Calculated properties

ThMn12 (I4/mmm, #139) was studied in DFT-PBEsol, where its a equals 8.301 angstrom and its lattice parameter c equals 4.515 angstrom.